Calculated properties

ωB97M-V//ωB97X-D3(BJ) gives gaseous NiOCl⁻ (anion of: chlorooxonickel) a spin multiplicity of the lowest electronic state of 3. ωB97M-V//ωB97X-D3(BJ) predicts that the gas-phase dissociation Si(CH2SiMe3)F3⁻ → SiF3 + CH2SiMe3⁻ (remark: not checked against measurements; the ion is at best metastable; a dipole-bound anion wouldn't show in this basis) has a dissociation energy D_0 of 2.77 eV. a mean-field microkinetic model on rev-vdW-DF2 (worse than guessing on published processes) predicts that thermal ALD of TiAl on Al-terminated γ-TiAl(110) from TiF4, then Al(N(CH3)2)3, then H2 (doses: 10 Pa for 2 s then 100 Pa for 10 s then 100 Pa for 10 s, with 5 s purges) (remark: this model missed its lab check; saturation is unsure, as dense layers rebuild the surface; no growth of TiAl, with solid TiC favoured; that may be false, as this functional puts deposition too far uphill; the outcome rests on a by-product's vapour pressure, which is very unsure) has a net GPC (Al, 300 °C) of 0.00 atoms/nm² and a net GPC (Ti, 300 °C) of 0.00 atoms/nm². rev-vdW-DF2//r2SCAN+rVV10 predicts that the removal of one surface atom as SiCl3(g) on initially bare Si0.5Ge0.5(100), with buckled dimers (p(2×2)), after adsorbing 6.5 HCl per nm² (1.23 nm² supercell) (remark: not checked against measurements; a rebuilt layer, which a real surface needn't reach; an upper bound; one random arrangement of the alloy) has an E_rem, lowest value among the sites found, any ligands sourced from the surface of 2.82 eV.